Q: What does PBE0-D3(BJ)//ωB97X-D3(BJ) give for the product complex (PC) for the abstraction MoBr₄(g) + SiCl₃(g) → MoBr₃(g) + SiBrCl₃(g) (spin multiplicity 4) (remark: not checked against measurements)?
A: The H − H(separated reactants) at 298 K is -108.9 kJ/mol.

Q: What does PW6B95-D3(BJ)//ωB97X-D3(BJ) give for the reactant complex of the gas-phase abstraction Mo((CH3)3CN)2Cl2 + H → Mo(CH3C(CH2)(CH3)N)((CH3)3CN)Cl2 + H2 (doublet state) (remark: not checked against measurements)?
A: The H − H(separated reactants) at 298 K is -1.9 kJ/mol.